{"formula": "O vacancy with 2 added F near the a-SiO2/a-InGaZnO4 interface (model 2)", "case": "5.7 angstroms inside the SiO2 (amorphous) from interface 2", "xc": "HISS", "remark": "one site in one model; shallow levels aren't counted", "stable charge across the gap of amorphous InGaZnO4 [e]": 0.00}